Computed values

PBEsol ΔSCF on r2SCAN+rVV10 geometries gives a Cl atom (bonded to Hf of the surface) of intact adsorbed SiMe2Cl2 on hydroxylated monoclinic HfO$_2$(-111) surface (2.3 terminal OH/nm², 2.3 bridging OH/nm²) (adsorbed at a surface density of 0.76 × 10¹⁴ per cm²) (remark: not checked against measurements; partly dissociated, with a bond stretched by over 18%; at best metastable, as a reacted form is lower) a core-level Cl 2p3/2 binding-energy shift (relative to Cl bonded to Si in gaseous SiMe2Cl2) of -2.60 eV.

transition-state theory on r2SCAN+rVV10 predicts that Al/Al(111), single adatom at an A-type step with alternating Al and In edge atoms (remark: this method missed its lab check on barriers; the adatom is metastable, as it's lower once it enters or rearranges the surface; the added element's arrangement is assumed; the prefactor is assumed, and may be tenfold off; only a scale, as the barrier is under 3 kT) has a single-path rate of adatom descent at the step via atomic exchange at 25 °C of 3e+11 s⁻¹, a single-path rate of adatom descent at the step via atomic exchange at 100 °C of 4.9e+11 s⁻¹, a single-path rate of adatom descent at the step via atomic exchange at 250 °C of 8.5e+11 s⁻¹ and a single-path rate of adatom descent at the step via atomic exchange at 400 °C of 1.2e+12 s⁻¹.

PBE0-D3(BJ)//ωB97X-D3(BJ) gives the gas-phase dissociative ionization e⁻ + AsMe2(NEt2) → AsMe(NEt2)⁺ + CH3 + 2 e⁻ (remark: not checked against measurements) a minimum energy thermochemically required for the reaction at 0 K of 8.73 eV.

r2SCAN+rVV10 predicts that the reaction Si-N + H2 → Si-H + H-N of one molecule with one Si-N bond in vitreous Hf$_2$Si$_2$O$_5$N$_2$ (at one 1.74 Å bond picked as typical, with the attacked Si bonded to 1 O and 3 N, and the leaving N to 2 Si and 1 Hf at angles of 91° and 138° to the bond) (remark: a learned potential made the glass; the attacked bond doesn't fully break) has a ZPE-corrected minus uncorrected reaction energy (both measured from the free gas and the empty glass) of 0.26 eV.

rev-vdW-DF2 gives an ordered monolayer of the alcohol C18H38O (R-OH → RO* + ½ H2, R = octadecyl) on pristine Pt(111) (5 molecules/nm², 1 per cell) (remark: this kind of calculation missed its lab check; such tilts were far too large) an angle between the chain axis and the surface normal of 33 degrees.

ωB97M-V/SMD//B3LYP-D4 predicts that the aqueous cleavage of the Si-Ge bond of Si(GeH3)2(OH)-GeH3 (a cluster model of SiGe) by OH⁻ with N(CH3)4⁺ (3 further explicit waters, etchant at 1 mol/L, its parts already together, associative path) (remark: this method missed its lab check; ωB97M-V's barriers for Ge and SiGe are far above those from measured etch rates) has a Gibbs energy of activation at 25 °C taken as the largest increase from the reactants or any preceding minimum of 56.0 kJ mol⁻¹ and a per-bond log10 TST rate (rate in s⁻¹) for 1 M preassociated etchant at T = 25 °C of 3.0.

r2SCAN+rVV10 gives the band of the Si-O stretch of OH bonded to Si (the higher in wavenumber of 2 such; 3 modes per cell) at the reacting site after the step O-SiMe3* + Sn(NMe2)4 → O-Sn(NMe2)3* + SiMe3(NMe2) (earlier: SiMe3(NMe2) binds at O-H and loses NMe2 as HNMe2) on α-cristobalite SiO2(101) with 4.9 single silanols per nm² (1.6 nm² cell) (remark: such values missed their lab check in r2SCAN+rVV10; the product may have lower forms) a lowest harmonic normal-mode frequency within the band of 949 cm⁻¹ and an ω$_{harm}$ (highest mode of the band) of 973 cm⁻¹.

HSE06 on r2SCAN geometries gives an O atom (bonded to 3 In and 1 Ga; 2.47 Å from the defect) at interstitial H (charge -1; as H on metal; nearest metals In at 1.8 Å, In at 2.0 Å, In at 2.1 Å, Ga at 3.2 Å and In at 3.5 Å) in a-In-Ga-O (cation ratio In:Ga = 2:1) (remark: such values missed their lab check; a learned potential made the glass; usually not the lowest form at this charge) a C_Q(¹⁷O) of -1.61 MHz.